Within PET-OMat, on slabs that it relaxed and DFT didn't, RhMgP (#62) (face: (1 1 2)) is found to have an average surface energy of the equilibrium crystal shape from slabs relaxed only with a machine-learning potential of 0.87 J/m^2, a fraction of the equilibrium crystal shape covered by its dominant {hkl} family, from slabs relaxed only with a machine-learning potential of 41 %, an equilibrium crystal shape (ECS) flatness with MLFF-only slab relaxation of 1.02, an elongation ratio of the Wulff construction (ML-potential-relaxed slabs, no DFT relaxation) of 1.04, a sphericity of the equilibrium crystal shape (MLIP-only slab relaxation) of 0.95 and a percentage of {112} faces in the equilibrium morphology by area, from slabs optimized solely with a machine-learning force field of 41 %.
TaNaTe2 (#157) was studied in HSE06, where its computed band gap E_g equals 0.8 eV.
Within r2SCAN+rVV10, Zn3S2F2 (#15) is found to have a crystal density of 4.36 g/cm^3, an E_hull (compound itself excluded from the hull) of 41 meV/atom and a cohesive energy of 3.49 eV/atom.
Within r2SCAN, ZnWO4 (I-4) is found to have a conduction-band effective mass of 3.11 m₀.
Within PBE, a NiLaAs(0001) slab (#187) (non-spin-polarized) is found to have a surface energy of 1.3 J/m^2.
Within r2SCAN, InPt5P (#123) is found to have an atomic volume of 16 Å³ per atom.
Within r2SCAN, a MgLaSi(111) slab (#129) is found to have a surface energy of 0.9 J/m^2.
Within our DFT code (PBEsol), GaN: GaN with 1 Mg and 1 Zn added, and 2 Ga and 1 N removed, structure 97147e is found to have an energy relative to the starting structure of -1.04 eV.
Within r2SCAN, ThAl2CaO6 (#26) is found to have a computed band gap E_g of 5.1 eV.
a cubic double perovskite NbYBa2O6(100) slab (alternative termination) was studied in r2SCAN, where its surface energy equals 1.3 J/m^2.
Within r2SCAN, Li3AgO2 (Iba2) is found to have a magnetization M of 0.0 μ_B/atom.
Within our DFT code (r2SCAN), GaAs (dopant: Be, doping density: 10^17.8/cm³, growth: 850 °C at anion share 0.58) is found to have a log10 hole carrier concentration (cm-3) of 17.75, an acceptor transition level relative to the VBM of 0.0202 eV, a base-10 logarithm of the equilibrium solubility in cm⁻³ of 20.75 and a chemical potential excess over saturation of -1.36 eV.
Within r2SCAN+rVV10, a Tc2WSi(331) slab (#225) is found to have a surface energy of 3.3 J/m^2.
Within r2SCAN, a Rh2Ba(10-10) slab (#194) is found to have a surface energy of 0.8 J/m^2.
Within r2SCAN, Os2YSiC (#63) is found to have a magnetization M of 0.0 μ_B/atom.
Within r2SCAN, ScNi3 (P63/mmc) (remark: the magnetic order is undecided) is found to have a magnetization M of 0.1 μ_B/atom.
Within r2SCAN+rVV10, a BiBeHf(010) slab (#63) is found to have a WF of 4.2 eV.
GaTlTe2 (#140) was studied in r2SCAN+rVV10, where its magnetization M equals 0.0 μ_B/atom.
HfSi3 (#63) was studied in r2SCAN, where its atomic volume equals 16 Å³ per atom.
a crystal of GaSb with zinc doping of 10^20.05 per cm³, thermally annealed at 400 °C following 700 °C growth at anion share 0.6 under hydrogen at 10^−1 bar was studied in VASP (PBEsol with hybrid band edges), where its log10 hole carrier concentration (cm-3) equals 20.05, its acceptor transition level relative to the VBM equals 0.0107 eV, its log₁₀ of the concentration of compensating charges in cm⁻³ equals 17.06, its base-10 logarithm of the equilibrium solubility in cm⁻³ equals 20.36 and its chemical potential excess over saturation equals -0.187 eV.
CaH2P2O7 (#15) was studied in r2SCAN, where its magnetization M equals 0.0 μ_B/atom.
Within r2SCAN, TaYON2 (#9) is found to have an atomic volume of 13 Å³ per atom.
BeCN2 (Pna21) was studied in r2SCAN, where its crystal density equals 3.32 g/cm^3, its E_hull (compound itself excluded from the hull) equals 127 meV/atom and its cohesive energy equals 5.72 eV/atom.
an AlZrOs2(111) slab (#225) was studied in r2SCAN, where its surface energy equals 2.6 J/m^2.
Within r2SCAN, Co2P (#62) is found to have a computed band gap E_g of 0.0 eV.
Within HSE06 multiphonon capture (equal parabolas, linear coupling) plus radiative capture, the magnesium defect in Al16Ga20N36 is found to have a log₁₀ of the hole capture constant c_p of -4.40 cm³/s.
Within r2SCAN+rVV10, PdSrSb (#62) is found to have a crystal density of 7.14 g/cm^3, an E_hull (compound itself excluded from the hull) of 10 meV/atom, a cohesive energy of 4.05 eV/atom and a DOS at the Fermi level of 0.51 per eV per atom.
Within VASP (PBE, rigid bands), Br–Si3–CH3 with a sheet electron concentration of 1.2×10¹³ cm⁻² is found to have a Stark contribution to the band-gap shift of 24 meV and a capacitance-equivalent thickness (CET) of 1.48 nm.
Within r2SCAN, theta-Al2Cu is found to have a crystal density of 4.52 g/cm^3, an E_hull (compound itself excluded from the hull) of 52 meV/atom, a cohesive energy of 3.85 eV/atom and a DOS at the Fermi level of 0.32 per eV per atom. Measurements on Al2Cu (I4/mcm) find a density of 4.36 g/cm³ (θ).
BiTlO2 (#15) was studied in r2SCAN, where its magnetization M equals 0.0 μ_B/atom.
GdCs5O4 (#11) was studied in r2SCAN (remark: the magnetic order is undecided), where its magnetization M equals 0.7 μ_B/atom.
SnCu2Th (#194) was studied in r2SCAN, where its formation energy from the elements equals -0.4 eV/atom.